We ran HSE06@PBE on monoclinic SnSi5C6 (#8) (-3% biaxial strain in the (001) plane, other dimensions held) and found that its theoretical band gap is 2.14 eV.